{"formula": "MgHgTeSe", "sg": "Pm", "xc": "r2SCAN", "average bond length from Te to its 4 closest atoms [Å]": 2.793, "average bond length from Se to its 4 closest atoms [Å]": 2.662}
{"formula": "CdHg₆SeTeS₅", "sg": "Cm", "xc": "r2SCAN", "average bond length from Te to its 4 closest atoms [Å]": 2.807, "average bond length from S to its 4 closest atoms [Å]": 2.576}